According to r²SCAN ΔSCF on HSE06 geometries, an O atom (bonded to 1 B at 1.35 Å and 1 Si at 1.60 Å with an angle of 151°; bonded to the added B; 4.2 Å into the amorphous SiO2 from the interface) at a Si dangling bond (backed by three O) with B in place of the Si (charge 0; 4.1 Å into the amorphous SiO2 from the interface) in a stack of SiO₂ on Si₀.₇₅Ge₀.₂₅(110) biaxially strained to the Si lattice constant (remark: atoms' shifts narrowly missed their lab check; one small model of the interface) has a core-level O 1s binding-energy shift (relative to the mean line inside the amorphous SiO2 without the defect) of 0.02 eV.
At the ωB97M-V//ωB97X-D3(BJ) level, the reactant complex of the gas-phase oxidative addition Ru(chd)(CO)2 + PH3 → RuH(PH2)(chd)(CO)2 (singlet; chd: 1,3-cyclohexadiene) (remark: not checked against measurements) shows an enthalpy at 298 K relative to the separated reactants of -148.8 kJ/mol.
According to r²SCAN+rVV10, the reaction O-H* + O-Mg(C5H5)* → (O)2Mg* + CpH (later ligand exchange; following O-H* + MgCp2 → O-Mg(C5H5)* + CpH; the grafted Mg is bonded to one O and one OH of the surface) on (101) surface of α-cristobalite SiO₂ with 4.9 Q³ silanols per nm² (1.63 nm² surface cell) has a calculated gap of the thin slab with its surface states (before the step) of 4.19 eV.
According to HSE06 ΔSCF on r²SCAN+rVV10 geometries, a C atom (in C6H15O3Ti; bonded to 3 H and C; one of 4 alike) of the adsorbed product of the step O-Ti(OiPr)3* + H2O → O-Ti(OH)(OiPr)2* + iPrOH (earlier: Ti(OiPr)4 binds at O-H and loses OiPr as iPrOH) on hydroxylated monoclinic HfO₂(1̄11) surface (2.3 terminal OH/nm², 2.3 bridging OH/nm²) (adsorption density 0.76 nm⁻²) (remark: its lab check passed, but had no case like this; the product may have lower forms) has a core-level C 1s binding energy (from the vacuum level of the adsorbate-free surface, calibrated to one measured line) of 289.79 eV.
According to DFT-r2SCAN, an O atom (bonded to 1 In, 1 Ga and 1 Zn; 3.04 Å from the defect) at an O vacancy (charge 0; the missing O was bonded to 1 In, 1 Ga and 2 Zn; nearest metals In at 1.6 Å, Ga at 1.9 Å, Zn at 2.1 Å, Zn at 2.1 Å and Zn at 3.5 Å) in amorphous indium gallium zinc oxide with an atomic ratio of In:Ga:Zn = 1:3:6 (remark: not checked against measurements; a learned potential made the glass; with the core hole its sign may differ) has an initial-state O 1s binding-energy shift (relative to its element's mean in the defect-free film) of 0.07 eV and an initial-state O 1s binding-energy shift (relative to the same atom without the defect) of 0.15 eV.
According to RPBE, diffusion of the interstitial B along the coincidence interface of tetragonal MoSi2(110) with Ta-terminated WC-type TaN(0001) (domain-matched at 4:9 surface unit cells, 0.1° twist, TaN carrying strains of 2.8% and 2.5%) (remark: the same calculation in r2SCAN missed its lab check; an idealized interface) has a migration barrier (along [-111]) of 1.72 eV, a migration barrier (in the plane, perpendicular to [-111]) of 2.20 eV, a migration barrier in the easiest direction minus the bulk's of -0.08 eV and a migration barrier in the easiest direction minus the bulk's, plus the segregation energy of -1.85 eV.
At the r²SCAN+rVV10 on rev-vdW-DF2 geometries level, an ordered monolayer of the phosphonic acid C6H7O3P (R-PO(OH)2 → RPO3H* + ½ H2, R = phenyl) on bare Ag(111) (3.97 molecules per nm², 2 per cell) (remark: not checked against measurements) shows a reaction energy per molecule (from the uncoated surface and the gas, negative if favourable) of -1.71 eV and a work function of the uncoated surface of 4.55 eV.
At the HSE06 on r²SCAN+rVV10 geometries level, polar o-HfO₂ with 6.25% of the cations replaced by Sc and 1.56% of the O sites left vacant as compensation (+2% biaxially strained (001) film, disorder represented by a single Hf₃₀Sc₂O₆₃ SQS, concerted polarization flip along the tetragonal pathway) (remark: the tetragonal structure is no minimum here, so the path may pass by others) shows a calculated band gap (at the transition state) of 5.6 eV.
At the DFT-r2SCAN level, a La–Na defect pair (La_Ca–Na_Ca) in fluorite CaF₂ (net charge 0 e) (remark: such values missed their lab check, which had only other elements) shows an initial-state F 1s binding-energy shift from the perfect crystal (mean over 2 atoms 1.4 Å from the defect's centre) of 0.33 eV, an initial-state F 1s binding-energy shift from the perfect crystal (mean over 3 atoms 3.0 Å from the defect's centre) of -0.47 eV, an initial-state F 1s binding-energy shift from the perfect crystal (one atom 3.1 Å from the defect's centre, the lower in value of 2 sorts there) of -0.47 eV, an initial-state F 1s binding-energy shift from the perfect crystal (mean over 4 atoms 3.1 Å from the defect's centre, the higher in value of 2 sorts there) of 0.64 eV, an initial-state F 1s binding-energy shift from the perfect crystal (mean over 2 atoms 4.1 Å from the defect's centre) of -0.51 eV and an initial-state F 1s binding-energy shift from the perfect crystal (mean over 2 atoms 4.2 Å from the defect's centre) of 0.65 eV.
According to DFT-r2SCAN, Ga diffusion in bulk Ru (remark: this method missed its lab check) has a migration barrier of the pair of substitutional Ga and a vacancy on Ru sites of 2.16 eV.
At the r²SCAN+rVV10//rev-vdW-DF2 level, atomic I adsorbate on the NiAl(100) surface with Al termination (remark: the same calculation in rev-vdW-DF2 missed its lab check on binding energies) shows a harmonic free energy of adsorption at 10 Pa (200 °C) of -2.49 eV, a harmonic free energy of adsorption at 10 Pa (300 °C) of -2.29 eV and a harmonic free energy of adsorption at 10 Pa (400 °C) of -2.09 eV.
At the rev-vdW-DF2//r²SCAN+rVV10 level, the etch step (*Ge)3GeBr + Br(g) → (*Ge)2GeBr2 + *Ge• (Br• breaking the Ge-Ge back bond) on Ge(111), with one H on each top Ge atom (1.25 nm² cell) (remark: r2SCAN+rVV10 missed its lab check on barriers; a barrierless path may exist; its electronic state is in doubt; semilocal DFT tends to lower or remove radicals' barriers; the products lie above the transition state; the saddle covers only part of the step; the saddle may be that of another motion) shows an activation barrier (from the start of the path) of 0.09 eV and an overall barrier (largest rise from any state to a later one) of 0.41 eV.
According to r²SCAN with a full core hole, an O atom (neighbours Ga at 1.82 Å (which has 4 O), In at 2.11 Å (5 O), In at 2.18 Å (5 O); 3.09 Å from the defect) at an O vacancy (charge 0; the missing O was bonded to 2 In and 1 Ga; nearest metals Zn at 1.5 Å, Ga at 1.8 Å, In at 2.2 Å, In at 2.4 Å and In at 3.7 Å) in amorphous indium gallium zinc oxide with an atomic ratio of In:Ga:Zn = 1:2:1 (remark: such values missed their lab check; a learned potential made the glass) has a shift of the onset of the O K-edge absorption (relative to the same atom without the defect) of 0.04 eV and a shift of the centroid of the O K-edge absorption (relative to the same atom without the defect) of 0.03 eV.
At the TASK on r²SCAN+rVV10 geometries level, the short-circuited TiN(111)/wz-Al₀.₆₇Sc₀.₃₃N(0001)/TiN(111) heterostructure with each electrode terminated by its Ti plane (8 cation planes thick, ordered alloy with zigzag chains of the rarer cation, rock-salt TiN strained to fit the film, single domain, with 1/3 O added for each outermost cation at its top interface, polarized toward the top interface) (remark: not checked against measurements; the electrode is strained by up to 5.6%) shows an out-of-plane electric field in the film (negative if it opposes the polarization) of 5.8 MV/cm.
According to LAK on r²SCAN geometries, an O atom (bonded to 4 In; 3.37 Å from the defect) at an O vacancy holding two H (charge +2; as one H on metal and a hydroxyl; the missing O was bonded to 3 In and 1 Ga; nearest metals Ga at 1.8 Å, In at 2.2 Å, In at 2.5 Å, In at 2.8 Å and In at 3.6 Å) in amorphous indium gallium zinc oxide with an atomic ratio of In:Ga:Zn = 10:1:1 (remark: such values missed their lab check; a learned potential made the glass; includes a lasting rearrangement of the glass) has a quadrupole coupling C_Q of ¹⁷O of 0.45 MHz.
At the DFT (LDA) level, a 6-layer stack of WS2 in AbA BcB CaC AbA CaC AbA stacking (sites lettered from the bottom, anions in capitals) (remark: not checked against measurements) shows a lattice constant (fixed at the lone layer's) of 3.131 Å, an electrostatic potential step (vacuum above minus below) of -238.8 mV and an out-of-plane 2D polarization (positive upward) of -2.114 pC/m.
At the DFT-r2SCAN level, a Zn atom (neighbours O at 2.01, 2.02, 2.04, 2.15 and 2.22 Å; nearest metal Ga at 2.96 Å; 3.84 Å from the defect) at an O vacancy (charge +2; the missing O was bonded to 1 In and 2 Ga; nearest metals Ga at 1.7 Å, In at 2.3 Å, Ga at 2.9 Å, Ga at 3.0 Å and In at 3.5 Å) in amorphous indium gallium zinc oxide with an atomic ratio of In:Ga:Zn = 3:2:1 (remark: such values missed their lab check; a learned potential made the glass) shows a quadrupole coupling C_Q of ⁶⁷Zn of 19.3 MHz and a field-gradient asymmetry η of 0.78.
According to DFT-r2SCAN, a Zn atom (bonded to 4 O at 1.94 to 2.03 Å) (the 3rd highest in coupling of 3 such) in amorphous In-Zn oxide (In:Zn = 1:5) (defect-free, quenched sample 6) (remark: such values missed their lab check; a learned potential made the glass) has a quadrupole coupling C_Q of ⁶⁷Zn of 12.4 MHz and a field-gradient asymmetry η of 0.70.
At the DFT-HSE06 level, a vacancy–H defect pair (Vac_Al–Hᵢ) in θ-Al₂O₃ in C2/m, no. 12 (charge 0, spin 1, on the Al site with 4 O at a mean 1.77 Å, about C1 symmetry, nucleus: Al with 6 O at 1.81 to 1.97 Å, part of the defect, 3.53 Å from the atom with the most spin) (remark: the isotropic part lacks core polarization) shows a principal ²⁷Al hyperfine value (smallest in size) of -11.9 MHz, a principal ²⁷Al hyperfine value (middle in size) of -12.8 MHz and a principal ²⁷Al hyperfine value (largest in size) of -13.3 MHz.
At the optB86b-vdW on r²SCAN geometries level, Os on a lattice site in cubic Al in Fm3̄m, no. 225 (remark: not checked against measurements) shows a solution energy (against bulk Os) of -1.01 eV.
At the DFT-PBEsol level, a 6-atom Ag cluster on Rh(111) (lowest flat-lying form) shows a shortest Ag-Ag distance within the cluster of 2.78 Å, a shortest distance to a surface Rh atom of 2.68 Å, a net Bader charge on the cluster of 0.24 e, a net Hirshfeld spin moment on the cluster of 0.0 μB and an adhesion energy against the free cluster frozen in this shape (positive if bound) of 8.77 eV.
According to HSE06 ΔSCF on r²SCAN+rVV10 geometries, a Cl atom (in Cl2HSi; bonded to Si, and to Si of the surface) of reacted SiHCl3 (split into Cl2HSi (on N and Si) and Cl (on Si)) on bare β-Si3N4(0001) (coverage 0.67 per nm²) (remark: not checked against measurements; the surface is metastable, as it has a lower form; other products may be lower) has a core-level Cl 2p3/2 binding-energy shift (relative to Cl bonded to Si in gaseous SiHCl3) of -0.10 eV.
At the rev-vdW-DF2 level, N₂O adsorbed on Mo(110) in the presence of 1.7 preadsorbed ethylbenzene molecules per nm² (1.75 nm² cell, PhEt: ethylbenzene) (remark: this method missed its lab check on clean surfaces; it may split as it lands; the search may have missed a lower arrangement of the layer) shows an adsorption energy (negative if bound) of -3.00 eV.
At the harmonic transition-state theory on r²SCAN+rVV10//rev-vdW-DF2 level, the dissociation of adsorbed SiH₂I₂ into adsorbed SiHI₂ and H on I-covered, Si-terminated tetragonal WSi₂(112) (5.6 I nm⁻²) (1.24 nm² surface supercell) (remark: the same calculation in rev-vdW-DF2 missed its lab check on clean surfaces' barriers; the layer has a lower arrangement that the search missed; the barrier may be too high, as the path starts above the reactants' lowest state; the surface itself rearranges; the layer rearranges into a higher form than its reference, and a lower one may exist; may include a further rebuilding of the surface; a lower path, on which other bonds change too, may exist) shows a log10 of the reaction probability per collision from the gas (300 °C, if the layer doesn't block it) of -21.4.